{"compound": "thortveitite (Sc2Si2O7)", "system": "+1% strain along the [001] axis, no transverse cell relaxation", "method": "r2SCAN", "ΔE vs. the undeformed cell [meV atom⁻¹]": 0.942, "tension-positive uniaxial stress [GPa]": 2.603}
{"compound": "tetragonal LiBGeO4", "space_group": "I-4, No. 82", "method": "G0W0+BSE", "binding energy E_bind of the lowest momentum-direct exciton [eV]": 1.091, "lowest bright exciton energy [eV]": 7.767, "BSE refractive index at 589 nm": 1.671, "experiment": "refractive index 1.6914 (at 589 nm, greatest principal value)"}
{"compound": "orthorhombic cesium telluride (CsTe)", "space_group": "Pbam, No. 55", "method": "PBEsol", "formation energy per atom [eV atom⁻¹]": -0.9}
{"compound": "monoclinic scandium indium gallium nitride (Sc2InGa2N5)", "space_group": "C2/m, No. 12", "method": "PBEsol", "formation energy per atom [eV atom⁻¹]": -0.8}
{"compound": "CsRbSn2O3", "space_group": "R-3m", "method": "r2SCAN-L", "orientationally averaged effective hole mass (harmonic average) [mₑ]": 0.279}
{"compound": "rhombohedral K6Au2SeS3", "space_group": "R3, No. 146", "method": "r2SCAN+D3(BJ)-ATM", "calculated E_gap [eV]": 2.8}
{"compound": "cubic Hf-Zr-Mn compound HfZrMn4", "space_group": "F-43m, No. 216", "system": "[110] axis strained uniaxially by -1%", "method": "PBEsol", "remark": "without LO-TO splitting", "highest Γ-point phonon frequency [cm-1]": 333}
{"compound": "tetragonal gold tin antimonide (Au4SnSb)", "space_group": "P4/mmm, No. 123", "method": "r2SCAN+SOC", "formation energy per atom [eV atom⁻¹]": 0.0}
{"compound": "hexagonal tantalum copper germanide (TaCuGe)", "space_group": "P63/mmc, No. 194", "method": "PET-OMat-S (machine-learned potential)", "formation energy per atom [eV atom⁻¹]": 0.0}
{"compound": "MgLaAg2Ga2", "space_group": "P-3m1", "method": "r2SCAN+D3(BJ)", "formation energy per atom [eV atom⁻¹]": -0.4}
{"compound": "rhombohedral Zn3CdC4N8", "space_group": "R-3m, No. 166", "method": "DD-r2SCANH", "calculated E_gap [eV]": 4.0}
{"compound": "triclinic HgHBr", "space_group": "P1, No. 1", "method": "PET-OMAD-S+D3(BJ) (machine-learned potential)", "formation energy per atom [eV atom⁻¹]": -0.3}